DFT results

| Formula | Space group | Case | Method | Result |
|---|---|---|---|---|
| gallium mononitride | P6₃mc, hexagonal | periodically ordered alloy containing 1 Si_N per 8 N lattice sites, hexagonal wurtzite, P3m1-symmetric Ga₈N₇Si simulation cell with no net charge | DFT-PBEsol | mean lattice constant a (of the host's cell) 3.266 Å; mean lattice constant c (of the host's cell) 5.412 Å |
| GaAs | F-43m | ordered alloy with Ge on 1 of 8 Ga sites, neutral Ga7GeAs8 cell of symmetry F-43m | RPBE | mean lattice constant a (of the host's cell) 5.846 Å |
| aluminium nitride | P6₃mc, hexagonal | periodically ordered alloy containing 1 B_Al per 4 Al lattice sites, WZ structure, P3m1 Al₃BN₄ cell, charge state q = 0, B substituted on whole (0001) planes | RPBE | mean lattice constant a (of the host's cell) 3.029 Å; mean lattice constant c (of the host's cell) 4.881 Å |
| elemental silicon | Fd3̄m, cubic | periodically ordered alloy containing 1 As_Si per 8 Si lattice sites, P4̄3m Si₇As simulation cell, zero net charge | DFT-r2SCAN | mean lattice constant a (of the host's cell) 5.456 Å; volume change per As atom (from the pure host) 1.4 Å³ |